Simulation summary

formula, case, theory, remark, segregation energy from a substitutional site in bulk Mo (negative if bound) [eV]
Zn at the Σ9 (114)[1-10] symmetric tilt grain boundary in bcc Mo, "substituting for Mo 2.9 Å from the boundary plane, one solute atom per 0.84 nm²", DFT (r2SCAN), this method missed its lab check, -0.04